Computed values

## AlAg2F5 [Immm], holes
r²SCAN+SOC results
remark: The holes are so heavy that they may hop rather than move in bands, which the calculation assumes
thermopower at 600 K for a doping level of 1e+18 cm⁻³: 838 μV/K
thermopower at 600 K for a doping level of 1e+19 cm⁻³: 640 μV/K
thermopower at 600 K for a doping level of 1e+20 cm⁻³: 442 μV/K
thermopower at 600 K for a doping level of 1e+21 cm⁻³: 248 μV/K

## CdMgGe2P4 [I-4], electrons as charge carriers
r²SCAN+SOC results
thermopower at 600 K for a doping level of 1e+18 cm⁻³: -652 μV/K
thermopower at 600 K for a doping level of 1e+19 cm⁻³: -455 μV/K
thermopower at 600 K for a doping level of 1e+20 cm⁻³: -264 μV/K
thermopower at 600 K for a doping level of 1e+21 cm⁻³: -112 μV/K

## AuAgBaGeSe4 [C2], holes
r²SCAN+SOC results
remark: The undoped crystal's own electrons and holes change the coefficient by 10 μV/K or more up to 10¹⁸ per cm³ at 600 K and up to 10¹⁹ at 900 K, and the second set's often at heavier doping and lower temperature too. Those values hang on the gap, and on giving electrons and holes the same relaxation time. r2SCAN usually makes a gap too narrow. HSE06 gives these bands a gap of 0.81 eV
thermopower at 600 K for a doping level of 1e+18 cm⁻³: 292 μV/K
thermopower at 600 K for a doping level of 1e+19 cm⁻³: 281 μV/K
thermopower at 600 K for a doping level of 1e+20 cm⁻³: 112 μV/K

## alpha-uranyl hydroxide, electrons as charge carriers
HSE06+SOC results
remark: The electrons are so heavy that they may hop rather than move in bands, which the calculation assumes
thermopower at 600 K for a doping level of 1e+18 cm⁻³: -790 μV/K
thermopower at 600 K for a doping level of 1e+19 cm⁻³: -591 μV/K
thermopower at 600 K for a doping level of 1e+20 cm⁻³: -393 μV/K
thermopower at 600 K for a doping level of 1e+21 cm⁻³: -196 μV/K

## Zr2TeS3 [C2/m], electrons as charge carriers
HSE06+SOC results
thermopower at 600 K for a doping level of 1e+18 cm⁻³: 129 μV/K
thermopower at 600 K for a doping level of 1e+19 cm⁻³: -334 μV/K
thermopower at 600 K for a doping level of 1e+20 cm⁻³: -292 μV/K
thermopower at 600 K for a doping level of 1e+21 cm⁻³: -126 μV/K

## Mg3LaAs3 [P6_3/mmc], holes
r²SCAN+SOC results
remark: The undoped crystal's own electrons and holes change the coefficient by 10 μV/K or more up to 10¹⁸ per cm³ at 900 K, and the second set's often at heavier doping and lower temperature too. Those values hang on the gap, and on giving electrons and holes the same relaxation time. r2SCAN usually makes a gap too narrow. HSE06 gives these bands a gap of 1.20 eV
thermopower at 600 K for a doping level of 1e+18 cm⁻³: 638 μV/K
thermopower at 600 K for a doping level of 1e+19 cm⁻³: 442 μV/K
thermopower at 600 K for a doping level of 1e+20 cm⁻³: 255 μV/K
thermopower at 600 K for a doping level of 1e+21 cm⁻³: 115 μV/K

## antifluorite Li2Te [Fm-3m], holes
HSE06+SOC results
thermopower at 600 K for a doping level of 1e+18 cm⁻³: 606 μV/K
thermopower at 600 K for a doping level of 1e+19 cm⁻³: 408 μV/K
thermopower at 600 K for a doping level of 1e+20 cm⁻³: 219 μV/K
thermopower at 600 K for a doping level of 1e+21 cm⁻³: 81 μV/K

## SnAlAgS4 [Imma], electrons as charge carriers
HSE06+SOC results
thermopower at 600 K for a doping level of 1e+18 cm⁻³: -400 μV/K
thermopower at 600 K for a doping level of 1e+19 cm⁻³: -211 μV/K
thermopower at 600 K for a doping level of 1e+20 cm⁻³: -78 μV/K